Computed values

breithauptite (NiSb) [P63/mmc], -2% uniaxial strain along [0001]; PBEsol; density of states within about 0.2 eV of the Fermi level 0.530 states/eV per atom; mean Fermi velocity 5.906 10⁵ m/s; energy relative to the unstrained cell 3.217 meV/atom; uniaxial stress, positive in tension -2.928 GPa
In2AuAlSb4 [P-4m2], on the lattice of In2GaAlSb4; revTPSS; density of states within about 0.2 eV of the Fermi level 0.448 states/eV per atom
CdSn$_4$S$_2$Te$_3$ [#107], constrained to the PbSn$_4$S$_2$Te$_3$ lattice; PBEsol; density of states within about 0.2 eV of the Fermi level 0.182 states/eV per atom
Si3C2Ge [P3m1]; LDA; density of states within about 0.2 eV of the Fermi level 0.204 states/eV per atom
WC-type TaC [P-6m2]; revPBE; density of states within about 0.2 eV of the Fermi level 0.850 states/eV per atom; mean Fermi velocity 3.595 10⁵ m/s; shear modulus (Hill average) 135.9 GPa; Young's modulus (Hill average) 352.4 GPa; energy relative to the rocksalt structure 418.1 meV/atom; vs expt.: TaC (B1, Fm-3m): shear modulus = 220 GPa (300 K); TaC (Fm-3m): Young's modulus = 560 GPa
InAgO [Cmme], at 6 GPa; PBE+D3(BJ); density of states within about 0.2 eV of the Fermi level 0.106 states/eV per atom
CuSbF4 [Cmmm], at 8 GPa; PBE+rVV10L (remark: doubtful); density of states within about 0.2 eV of the Fermi level 0.485 states/eV per atom
LiPdGa$_2$ [#225], +0.8% equibiaxial strain in (001); PBE; density of states within about 0.2 eV of the Fermi level 0.236 states/eV per atom; mean Fermi velocity 10.36 10⁵ m/s